{"compound": "PtNb₂Zr", "space_group": "P4₂/mmc, no. 131", "method": "PET-OMat-S (machine-learned potential)", "elastic stiffness coefficient c44 [GPa]": 49.39, "VRH Poisson's ratio": 0.323, "polycrystalline longitudinal sound velocity [km/s]": 4.946, "vt (polycrystal) [km/s]": 2.530, "Debye temperature derived from elastic moduli [K]": 319.6}